DFT results

Q: What does r2SCAN+U give for the (10-11) surface of MgMnTi2O6 (space group R3)?
A: The H₂O adsorption energy (ΔE_ads) at a cationic metal or metalloid center is -1.36 eV, the NH₃ adsorption energy (ΔE_ads) at a cationic metal or metalloid center is -1.36 eV and the ΔΔE_ads(H₂O − NH₃) at a metal/metalloid ion site is 0.00 eV.

Q: What does r2SCAN meta-GGA give for the (100) surface of GdVO4 (space group I41/amd)?
A: The H₂O adsorption energy (ΔE_ads) at a cationic metal or metalloid center is -0.83 eV, the CO adsorption energy (ΔE_ads) at a cationic metal or metalloid center is -0.36 eV and the ΔΔE_ads(CO − H₂O) at a metal/metalloid ion site is 0.47 eV.

Task: estimate the r2SCAN meta-GGA result for the (110) Mn₅O₁₃Sr₅ surface (space group P4/m) (remark: with the H2O split).
Answer: H₂O adsorption energy (ΔE_ads) at a cationic metal or metalloid center -1.51 eV and ΔΔE_ads(CO − H₂O) at a metal/metalloid ion site 1.28 eV

Q: What does r2SCAN+U give for the (100) surface of Ni2Mn3O8 (space group C2/m)?
A: The H₂O adsorption energy (ΔE_ads) at a cationic metal or metalloid center is -0.99 eV, the CO adsorption energy (ΔE_ads) at a cationic metal or metalloid center is -0.61 eV and the ΔΔE_ads(CO − H₂O) at a metal/metalloid ion site is 0.39 eV.